Relaxed structures from a DFT study of the reaction (CH3)2NNH2* → N(CH3)2* + NH2* on Mo(110) precovered with 4.5 N(CH3)2 per nm²

They can include metastable forms and reference structures, such as a clean host or a free molecule. Learned potentials proposed many of the starting structures, and made any amorphous part.

A slab (C10H30Mo64N5), relaxed in rev-vdW-DF2 with the first 32 atoms held:
109
Lattice="10.9074 0 0 -3.6358 10.2836 0 0 0 25" pbc="T T F"
Mo 0 0 6
Mo 2.727 0 6
Mo 5.454 0 6
Mo 8.181 0 6
Mo -0.909 2.571 6
Mo 1.818 2.571 6
Mo 4.545 2.571 6
Mo 7.272 2.571 6
Mo -1.818 5.142 6
Mo 0.909 5.142 6
Mo 3.636 5.142 6
Mo 6.363 5.142 6
Mo -2.727 7.713 6
Mo 0 7.713 6
Mo 2.727 7.713 6
Mo 5.454 7.713 6
Mo 0.909 1.285 8.226
Mo 3.636 1.285 8.226
Mo 6.363 1.285 8.226
Mo 9.089 1.285 8.226
Mo 0 3.856 8.226
Mo 2.727 3.856 8.226
Mo 5.454 3.856 8.226
Mo 8.181 3.856 8.226
Mo -0.909 6.427 8.226
Mo 1.818 6.427 8.226
Mo 4.545 6.427 8.226
Mo 7.272 6.427 8.226
Mo -1.818 8.998 8.226
Mo 0.909 8.998 8.226
Mo 3.636 8.998 8.226
Mo 6.363 8.998 8.226
Mo 1.827 2.566 10.448
Mo 4.55 2.553 10.447
Mo 3.621 5.15 10.437
Mo 6.342 5.152 10.446
Mo 2.746 7.703 10.441
Mo 2.713 0.011 10.455
Mo 5.438 0.009 10.453
Mo 8.161 0.017 10.456
Mo 10.879 0.03 10.483
Mo 7.298 2.544 10.481
Mo -0.886 2.555 10.467
Mo 0.883 5.17 10.472
Mo 9.054 5.18 10.492
Mo -2.692 7.676 10.483
Mo 0.016 7.696 10.478
Mo 5.489 7.684 10.47
Mo 2.722 3.833 12.535
Mo 5.462 3.838 12.529
Mo -0.027 3.867 12.532
Mo 8.18 3.877 12.54
Mo 0.891 9.034 12.537
Mo 3.665 8.993 12.52
Mo 6.371 8.981 12.531
Mo 3.616 1.29 12.611
Mo -1.835 9.011 12.553
Mo 0.913 1.237 12.703
Mo 6.346 1.327 12.683
Mo 1.869 6.408 12.655
Mo 4.529 6.458 12.671
Mo 9.07 1.282 12.896
Mo -0.832 6.414 12.931
Mo 7.263 6.414 12.936
N 7.493 1.086 14.506
N -0.296 1.429 14.507
N 5.601 6.155 14.525
N 0.87 6.605 14.539
H 5.578 3.973 14.62
N -2.221 6.587 14.604
H 3.75 9.205 14.641
H -0.304 3.569 14.697
H 0.562 8.744 14.721
H -1.98 8.721 14.8
H 1.491 4.62 14.986
H 6.882 9.662 14.981
H 7.496 3.124 15.055
H 8.699 4.529 15.075
H 5.591 8.177 15.145
C 5.353 4.887 15.219
C -0.135 2.648 15.296
C 1 7.871 15.266
C 3.656 10.131 15.254
C -2.207 7.816 15.403
C 10.716 0.338 15.477
C 7.334 2.143 15.512
H 4.3 4.809 15.547
C 1.35 5.585 15.489
C 5.362 7.185 15.546
H 2.059 8.074 15.493
C 8.709 5.499 15.587
H 0.877 2.696 15.739
H 2.65 10.122 15.713
H 0.823 0.294 15.923
H 6.312 2.126 15.943
H 2.329 5.89 15.907
H 4.303 7.182 15.876
H 7.737 7.987 15.904
H -0.877 2.704 16.118
H 6 4.776 16.112
H 4.407 10.009 16.061
H -1.289 5.547 16.213
H -1.436 7.759 16.19
H 0.46 7.848 16.234
H 9.991 0.475 16.304
H 8.051 2.006 16.346
H 0.658 5.455 16.346
H 7.839 5.561 16.266
H 5.98 6.999 16.448
